{"compound": "Ba2CaPd3O6", "space_group": "Fmmm", "system": "Ca vacancy, in the growth that favours it most", "method": "r2SCAN with HSE06 band edges", "remark": "further charges may be stable", "formation energy with Fermi level in mid gap [eV]": 0.33}
{"compound": "SbAsTeSe2", "space_group": "R3m", "system": "N on Se's site, site 3a at 0 0 0.39, in the growth that favours it most", "method": "r2SCAN+rVV10 with HSE06 band edges", "formation energy with Fermi level in mid gap [eV]": 2.61}
{"compound": "zinc-blende InSb", "space_group": "No. 216", "system": "In_Sb, defect formation energy minimized over growth conditions", "method": "r2SCAN+rVV10 with HSE06 band edges", "remark": "further charges may be stable", "formation energy with Fermi level in mid gap [eV]": 1.31}
{"compound": "RuSbS", "space_group": "P21/c", "system": "S vacancy, in the growth that favours it most", "method": "r2SCAN with HSE06 band edges", "remark": "further charges may be stable", "formation energy with Fermi level in mid gap [eV]": 2.72}